Simulation summary

Formula; Symmetry; Method; Remark; Result
Ti2ON2; P1; HSE06 hybrid DFT; -; calculated least direct gap 2.08 eV
Nb2Mo3O14; Imm2; HSE06 hybrid DFT; -; calculated least direct gap 3.03 eV
SrNdAlGeO6; P4/n; HSE06 hybrid DFT; 4f levels left out; "calculated least direct gap 5.40 eV; calculated band gap with spin-orbit coupling 5.39 eV"
Bi9VO16; P-4; HSE06 hybrid DFT; -; "calculated least direct gap 3.46 eV; calculated band gap with spin-orbit coupling 2.96 eV"
PbSn(BO3)2; R-3; HSE06 hybrid DFT; -; calculated least direct gap 5.52 eV
TiO(SO4)·H2O; P-1; HSE06 hybrid DFT; -; calculated least direct gap 4.73 eV
strontium scandate; Cmcm; HSE06 hybrid DFT; -; "calculated least direct gap 4.58 eV; calculated band gap with spin-orbit coupling 4.46 eV"
Bi2Si3O9; P6_3/m; HSE06 hybrid DFT; -; calculated least direct gap 5.09 eV
Rb2Pd3Se4; Fmmm; HSE06 hybrid DFT; -; "calculated least direct gap 1.88 eV; calculated band gap with spin-orbit coupling 1.61 eV"
BiNb3O10; P-1; HSE06 hybrid DFT; -; calculated least direct gap 2.46 eV
Cu3Zn2TaO6; C2/m; HSEsol; -; "calculated least direct gap 2.96 eV; calculated band gap with spin-orbit coupling 2.94 eV; density 7.05 g/cm³; energy above competing phases 46 meV/atom"
Ag2MnTeO6; Imma; r²SCAN+U+rVV10; -; "calculated least direct gap 0.94 eV; calculated band gap with spin-orbit coupling 0.64 eV"
TmTaO4; P2/c; HSE06 hybrid DFT; 4f levels left out; calculated least direct gap 6.12 eV
ordered Hg0.55Cd0.45Te0.2S0.8; P-4; HSE06 hybrid DFT; -; "calculated least direct gap 0.87 eV; calculated band gap with spin-orbit coupling 0.74 eV"
GeSi2; Imma; HSE06 hybrid DFT; -; "calculated least direct gap 1.52 eV; calculated band gap with spin-orbit coupling 0.96 eV"
PtSb2(PO4)2(P2O7)2; R-3; HSE06 hybrid DFT; -; calculated least direct gap 2.64 eV